Relaxed structures from a DFT study of these cases:
- the Ta-O pair (Ta on Mo's site and interstitial O) in Mo (Im-3m); 108-site supercell
- Ta on Mo's site in Mo (Im-3m); 108-site supercell
- interstitial O in Mo (Im-3m); 108-site supercell

They can include metastable forms, forms that only their symmetry keeps from distorting, and reference structures, such as a clean host or a free molecule. Many lattices were held, and may come from another functional. Learned potentials proposed many of the starting structures, and made any amorphous part.

A supercell with Ta in place of Mo and interstitial O (107 Mo, 1 O and 1 Ta atoms), relaxed in r2SCAN:
109
Lattice="0 -9.4647 -9.4647 9.4647 -9.4647 0 -9.4647 -9.4647 0" pbc="T T T"
Mo 3.153 -25.236 -9.463
Mo 3.156 -15.771 -9.462
O -1.545 -25.257 -7.92
Mo 1.589 -23.637 -7.887
Ta -1.582 -23.316 -7.882
Mo -4.746 -20.478 -7.888
Mo 1.591 -20.478 -7.888
Mo 4.726 -20.528 -7.887
Mo -1.578 -20.388 -7.887
Mo 7.883 -17.718 -7.883
Mo -7.88 -17.372 -7.887
Mo 4.729 -17.37 -7.887
Mo -4.739 -17.342 -7.888
Mo -1.577 -17.322 -7.888
Mo 1.585 -17.342 -7.888
Mo -4.737 -14.203 -7.888
Mo -1.577 -14.227 -7.887
Mo 1.582 -14.203 -7.888
Mo 4.723 -14.174 -7.887
Mo -1.578 -11.17 -7.887
Mo 1.583 -11.063 -7.887
Mo 0.036 -22.014 -6.272
Mo -6.31 -18.925 -6.308
Mo -3.16 -18.895 -6.305
Mo 0.005 -18.896 -6.305
Mo 3.154 -18.925 -6.308
Mo -9.437 -15.766 -6.283
Mo -6.31 -15.771 -6.312
Mo -3.157 -15.77 -6.308
Mo 0.002 -15.771 -6.308
Mo 3.155 -15.771 -6.313
Mo 6.281 -15.767 -6.281
Mo -6.303 -12.617 -6.307
Mo -3.16 -12.642 -6.305
Mo 0.004 -12.642 -6.305
Mo 3.148 -12.617 -6.307
Mo 6.271 -12.546 -6.271
Mo -3.169 -9.512 -6.295
Mo 0.013 -9.51 -6.295
Mo -1.577 -20.478 -4.719
Mo 1.584 -20.502 -4.726
Mo -4.74 -17.349 -4.725
Mo -1.577 -17.342 -4.725
Mo 1.585 -17.349 -4.725
Mo 4.741 -17.34 -4.741
Mo -7.888 -14.209 -4.734
Mo -4.739 -14.2 -4.725
Mo -1.577 -14.203 -4.728
Mo 1.585 -14.2 -4.726
Mo 4.735 -14.21 -4.735
Mo 7.887 -14.174 -4.723
Mo -1.577 -11.063 -4.726
Mo -4.742 -11.045 -4.723
Mo 1.586 -11.045 -4.723
Mo 4.725 -11.037 -4.725
Mo -1.578 -7.905 -4.729
Mo 1.571 -7.876 -4.74
Mo -3.157 -18.925 -3.155
Mo 0.003 -18.925 -3.155
Mo 3.155 -18.925 -3.155
Mo -6.31 -15.77 -3.155
Mo -3.152 -15.771 -3.154
Mo -0.002 -15.771 -3.153
Mo 3.155 -15.77 -3.155
Mo -6.31 -12.611 -3.155
Mo -3.158 -12.617 -3.161
Mo 0.003 -12.617 -3.161
Mo 3.155 -12.611 -3.155
Mo -3.157 -9.46 -3.154
Mo 0.002 -9.46 -3.154
Mo 3.155 -9.461 -3.155
Mo -3.151 -6.306 -3.155
Mo -0.003 -6.307 -3.156
Mo 6.307 -12.617 -3.148
Mo 0.003 -3.152 -3.148
Mo -1.578 -17.372 -1.584
Mo 1.572 -17.342 -1.572
Mo -4.731 -14.209 -1.576
Mo -1.578 -14.172 -1.589
Mo 1.577 -14.209 -1.577
Mo 4.726 -14.2 -1.585
Mo 7.887 -11.063 -1.583
Mo -7.878 -11.046 -1.586
Mo -4.739 -11.038 -1.584
Mo -1.577 -11.014 -1.591
Mo 1.584 -11.038 -1.584
Mo 4.723 -11.045 -1.586
Mo -4.739 -7.884 -1.585
Mo -1.577 -7.878 -1.585
Mo 1.585 -7.884 -1.585
Mo 4.74 -7.876 -1.571
Mo -1.577 -4.738 -1.582
Mo 1.585 -4.736 -1.585
Mo -3.182 -15.766 -0.028
Mo 0.028 -15.765 -0.028
Mo 0.035 -12.552 -0.035
Mo 3.161 -12.617 -0.003
Mo -3.192 -12.549 -0.036
Mo -6.309 -9.46 -0.003
Mo 3.154 -9.46 -0.002
Mo 6.295 -9.51 -0.013
Mo -3.16 -9.431 -0.005
Mo 0.005 -9.432 -0.005
Mo -3.157 -6.306 -0.002
Mo 0.002 -6.306 -0.002
Mo -3.16 -3.177 -0.004
Mo 0.004 -3.177 -0.004
Mo 3.148 -3.152 -0.003
Mo 0.013 -0.043 -0.013

A supercell with Ta in place of Mo and interstitial O (107 Mo, 1 O and 1 Ta atoms), relaxed in r2SCAN:
109
Lattice="0 -9.4647 -9.4647 9.4647 -9.4647 0 -9.4647 -9.4647 0" pbc="T T T"
Mo 3.154 -22.076 -9.46
Mo -6.315 -18.936 -9.46
Mo -3.152 -18.933 -9.456
Mo 0.009 -18.931 -9.461
Mo 3.164 -18.921 -9.453
Mo -6.311 -15.773 -9.456
Mo 0.008 -15.773 -9.456
Mo -3.152 -12.611 -9.456
Mo 0.009 -12.612 -9.46
Mo 3.161 -12.627 -9.455
Mo -0.003 -9.462 -9.458
Mo -3.152 -15.773 -9.432
Ta -1.586 -23.679 -7.887
Mo 1.57 -23.66 -7.887
Mo -4.73 -20.507 -7.887
Mo -1.576 -20.517 -7.887
Mo 1.581 -20.504 -7.887
Mo 4.737 -20.505 -7.887
Mo -7.886 -17.353 -7.887
Mo -4.735 -17.357 -7.887
Mo -1.573 -17.356 -7.887
Mo 4.715 -17.372 -7.887
Mo 7.909 -17.38 -7.887
Mo 1.58 -17.347 -7.887
O 6.435 -15.765 -7.887
Mo -4.735 -14.193 -7.887
Mo -1.574 -14.195 -7.887
Mo 1.577 -14.203 -7.887
Mo 4.7 -14.177 -7.887
Mo -1.58 -11.04 -7.887
Mo 1.578 -11.044 -7.887
Mo 0.012 -22.073 -6.297
Mo 3.154 -22.076 -6.314
Mo -3.152 -18.933 -6.318
Mo 0.009 -18.931 -6.313
Mo 3.164 -18.921 -6.322
Mo -6.311 -15.773 -6.318
Mo -3.152 -15.773 -6.342
Mo 0.008 -15.773 -6.319
Mo 3.155 -15.775 -6.294
Mo -3.152 -12.611 -6.319
Mo 0.009 -12.612 -6.315
Mo 3.161 -12.627 -6.32
Mo 6.299 -12.604 -6.278
Mo -3.157 -9.468 -6.29
Mo -0.003 -9.462 -6.317
Mo 3.15 -9.471 -6.315
Mo 0.023 -6.32 -6.273
Mo 6.284 -15.78 -5.944
Mo -4.738 -17.358 -4.76
Mo -1.573 -17.358 -4.756
Mo -4.738 -14.192 -4.758
Mo -1.573 -14.193 -4.759
Mo -1.574 -20.504 -4.729
Mo 1.574 -20.511 -4.732
Mo 1.576 -17.358 -4.732
Mo 4.714 -17.368 -4.676
Mo -7.884 -14.194 -4.729
Mo 1.576 -14.195 -4.733
Mo 4.712 -14.186 -4.676
Mo 7.898 -14.184 -4.683
Mo -4.738 -11.042 -4.733
Mo -1.575 -11.043 -4.734
Mo 1.578 -11.042 -4.727
Mo 4.731 -11.044 -4.735
Mo -1.57 -7.903 -4.685
Mo 1.576 -7.889 -4.735
Mo -3.156 -15.774 -3.282
Mo -3.152 -18.936 -3.178
Mo 0.008 -18.936 -3.16
Mo -6.318 -15.773 -3.179
Mo 0.006 -15.774 -3.181
Mo -6.318 -12.61 -3.161
Mo -3.154 -12.613 -3.181
Mo 0.007 -12.612 -3.166
Mo 3.148 -9.471 -3.16
Mo 3.147 -15.773 -3.131
Mo -9.458 -12.612 -3.144
Mo 3.147 -12.61 -3.149
Mo 6.311 -12.613 -3.129
Mo -6.316 -9.471 -3.149
Mo -3.152 -9.471 -3.132
Mo 0.008 -9.471 -3.15
Mo 0.006 -6.309 -3.129
Mo -3.156 -6.309 -3.028
Mo -1.57 -17.368 -1.625
Mo 1.576 -17.354 -1.575
Mo -4.752 -14.186 -1.633
Mo -1.567 -14.184 -1.627
Mo 1.581 -14.194 -1.581
Mo 4.727 -14.192 -1.552
Mo -7.886 -11.042 -1.583
Mo -4.734 -11.044 -1.575
Mo -1.574 -11.039 -1.581
Mo 1.574 -11.046 -1.578
Mo 4.727 -11.042 -1.577
Mo 7.89 -11.043 -1.576
Mo -1.573 -7.893 -1.553
Mo 1.576 -7.893 -1.578
Mo 4.714 -7.903 -1.634
Mo -1.573 -4.728 -1.551
Mo 1.576 -4.73 -1.576
Mo -4.738 -7.894 -1.55
Mo -3.181 -15.78 -0.366
Mo 0.023 -15.785 -0.037
Mo -3.165 -12.604 -0.031
Mo 0.012 -12.609 -0.013
Mo 6.308 -9.468 -0.02
Mo 3.155 -6.311 -0.016

A supercell with Ta in place of Mo and interstitial O (107 Mo, 1 O and 1 Ta atoms), relaxed in r2SCAN:
109
Lattice="0 -9.4647 -9.4647 9.4647 -9.4647 0 -9.4647 -9.4647 0" pbc="T T T"
Mo -3.155 -15.774 -9.463
Ta -1.575 -23.652 -7.889
Mo 1.537 -23.32 -7.896
Mo -4.733 -20.524 -7.886
Mo -1.586 -20.48 -7.887
Mo 4.736 -20.486 -7.886
Mo 1.577 -20.389 -7.888
Mo -7.929 -17.692 -7.896
Mo -4.712 -17.381 -7.886
Mo 7.886 -17.369 -7.889
Mo -1.581 -17.343 -7.887
Mo 1.579 -17.323 -7.887
Mo 4.734 -17.348 -7.886
Mo -4.712 -14.166 -7.886
Mo -1.581 -14.204 -7.887
Mo 1.578 -14.226 -7.887
Mo 4.733 -14.204 -7.886
Mo 1.573 -11.158 -7.888
Mo -1.586 -11.065 -7.888
O -7.632 -15.774 -7.84
Mo -0.007 -22.02 -6.285
Mo 3.167 -22.049 -6.298
Mo -3.154 -18.925 -6.306
Mo -0.005 -18.901 -6.305
Mo 3.159 -18.908 -6.306
Mo -6.265 -15.773 -6.277
Mo -3.151 -15.774 -6.309
Mo 0 -15.774 -6.307
Mo 3.155 -15.774 -6.307
Mo 6.3 -15.788 -6.302
Mo -3.152 -12.621 -6.307
Mo -0.005 -12.644 -6.306
Mo 3.156 -12.641 -6.306
Mo 6.298 -12.607 -6.294
Mo -3.155 -9.469 -6.307
Mo -0.018 -9.519 -6.298
Mo 3.162 -9.5 -6.299
Mo -0.002 -6.322 -6.279
Mo -1.586 -20.499 -4.722
Mo 1.577 -20.488 -4.728
Mo -4.729 -17.35 -4.729
Mo -1.581 -17.349 -4.725
Mo 1.581 -17.345 -4.727
Mo 4.743 -17.347 -4.728
Mo -7.885 -14.178 -4.722
Mo -4.728 -14.2 -4.73
Mo -1.581 -14.2 -4.727
Mo 1.581 -14.204 -4.728
Mo 4.738 -14.2 -4.722
Mo 7.897 -14.208 -4.735
Mo 1.579 -11.062 -4.726
Mo -4.728 -11.036 -4.726
Mo -1.586 -11.047 -4.726
Mo 4.739 -11.048 -4.728
Mo -1.567 -7.88 -4.738
Mo 1.576 -7.906 -4.726
Mo -0.003 -18.929 -3.154
Mo -6.308 -15.774 -3.155
Mo -3.152 -15.774 -3.157
Mo 0.005 -15.774 -3.16
Mo -6.306 -12.62 -3.154
Mo -3.153 -12.615 -3.157
Mo -0.002 -12.621 -3.158
Mo 3.158 -12.621 -3.155
Mo 6.312 -12.616 -3.151
Mo -6.307 -9.463 -3.154
Mo -3.153 -9.468 -3.154
Mo -0.003 -9.463 -3.157
Mo 3.158 -9.464 -3.155
Mo 6.311 -9.47 -3.155
Mo -3.153 -6.31 -3.152
Mo 0.005 -6.31 -3.153
Mo -0.002 -3.157 -3.153
Mo 3.155 -15.774 -3.15
Mo 1.573 -17.367 -1.58
Mo -1.569 -17.346 -1.574
Mo -4.728 -14.199 -1.586
Mo -1.571 -14.207 -1.576
Mo 1.577 -14.181 -1.584
Mo 4.732 -14.203 -1.575
Mo -7.886 -11.062 -1.585
Mo -4.727 -11.047 -1.582
Mo -1.587 -11.032 -1.59
Mo 1.576 -11.023 -1.583
Mo 4.736 -11.038 -1.584
Mo 7.877 -11.049 -1.587
Mo -4.733 -7.882 -1.576
Mo -1.582 -7.883 -1.585
Mo 1.581 -7.88 -1.583
Mo 4.742 -7.883 -1.581
Mo -1.582 -4.737 -1.583
Mo 1.58 -4.739 -1.582
Mo -0.017 -15.787 -0.044
Mo -3.168 -12.605 -0.015
Mo -0.008 -12.552 -0.028
Mo 3.166 -12.581 -0.012
Mo -6.304 -9.502 -0.011
Mo -3.155 -9.459 -0.003
Mo 6.308 -9.47 -0.002
Mo -0.006 -9.436 -0.006
Mo 3.158 -9.443 -0.003
Mo -6.282 -6.308 -0.013
Mo -0.001 -6.309 -0.003
Mo 3.154 -6.31 -0.001
Mo 6.296 -6.323 -0.007
Mo -3.154 -3.157 -0.003
Mo -0.006 -3.18 -0.005
Mo 3.155 -3.176 -0.003
Mo -0.02 -0.058 -0.016
